Calculated properties

[r2SCAN meta-GGA] Be2PdS3 (P42/mmc, no. 131): density ρ = 3.84 g cm⁻³, E_hull (compound itself excluded from the hull) = 21 meV/atom, cohesive energy Ec = 4.37 eV per atom
[r2SCAN+U] NiGeO3 (R-3, no. 148): density ρ = 6.18 g cm⁻³, E_hull (compound itself excluded from the hull) = 25 meV/atom
[r2SCAN+rVV10] Zr6SnTe2 (P-62m), no spin: density ρ = 7.51 g cm⁻³, cohesive energy Ec = 5.52 eV per atom, total DOS at the Fermi energy = 1.249 per eV per atom
[r2SCAN meta-GGA] Re7Pt (P-6m2, no. 187): density ρ = 21.21 g cm⁻³, cohesive energy Ec = 7.41 eV per atom, total DOS at the Fermi energy = 0.715 per eV per atom
[r2SCAN+rVV10] LiInGe3 (I-4, no. 82): density ρ = 5.21 g cm⁻³, E_hull (compound itself excluded from the hull) = 78 meV/atom, cohesive energy Ec = 3.40 eV per atom, total DOS at the Fermi energy = 0.00 per eV per atom
[r2SCAN meta-GGA] LiCu2VSe4 (P-42m, no. 111): density ρ = 4.36 g cm⁻³, E_hull (compound itself excluded from the hull) = 3 meV/atom, cohesive energy Ec = 3.78 eV per atom
[DFT (PBEsol)] ThHfGe2C12 (P3m1, no. 156): density ρ = 3.54 g cm⁻³, E_hull (compound itself excluded from the hull) = 1178 meV/atom
[r2SCAN+U] anatase TiO2 (I41/amd): density ρ = 3.86 g cm⁻³, E_hull (compound itself excluded from the hull) = -151 meV/atom [lab value: density 3.894 g/cm³ (anatase, 298 K)]